DFT results

compound; case; method; remark; TS energy relative to separated reactants [eV]; transition-state energy relative to the adsorbed state [eV]; change in transition-state energy due to the inhibitor (inhibited − uninhibited, most favorable site on each) [eV]
methylated amorphous SiO2 (a model of SiOCH), with 2.8 Si-CH3 and 1.4 OH per nm²; "reaction Ru(tmm)(CO)3 → Ru(tmm)(CO)2* + CO (Ru(tmm)(CO)3 = tricarbonyl(trimethylenemethane)ruthenium) at a full inhibitor layer of HCOOH (bound by HCOOH + OH* → CHO2* + H2O; 1.4 per nm²), 1.45 nm² cell"; ωB97M-V//r2SCAN+rVV10; "not checked against measurements; an unconfirmed saddle; one patch of a glass that a learned potential made; the slab may have a lower form"; 1.06; 1.63; -0.05